crystal, space group, system, method, lowest optical phonon at the zone centre (negative if imaginary) [cm⁻¹]
C2INO, P-1, at p = 8 GPa, r2SCAN+D3(BJ), 55.95